DFT results

compound, space group, case, method, remark, mean density of states in a window of roughly ±0.4 eV centred on EF [states/eV per atom]
GeNb3Si2Ti3, P-62m, -, r2SCAN+SOC, -, 0.735
AuBaGe2In, I4mm, -, DFT-r2SCAN, -, 0.349
HfNbO8Ti2, Pmm2, -, BEEF-vdW, -, 0.466
S2Ta, -, "As_S in a sheet, 4.17% As", DFT-PBEsol, "doubtful: the cells may differ in a second way, such as a distortion that only some of them made, so their differences needn't come from the stated change", 0.579
Ti6Rh7Al16, Fm-3m, "Cd substituting for Al (9-fold site), 1 in 16", DFT-HSE06, -, 0.405
N2PSbTi4, P-6m2, "Ti_Sb^{0}, 32-atom cell", DFT (LDA), -, 0.585
AuLa5Pd2, I4/mcm, "V_Pd^{0}, 32-atom cell", DFT-r2SCAN, -, 1.106
La9ScSn2, P4/mmm, "V_La^{0} (site 4 of 4), 24-atom cell", DFT-HSE06, -, 1.004